Simulation summary

Q: What does DFT-r2SCAN give for NaCl-type LaSb (-3% (001) biaxial strain)?
A: The elastic strain energy is 32.04 meV per atom and the mean in-plane stress σ_∥ (positive = tensile) is -5.231 GPa.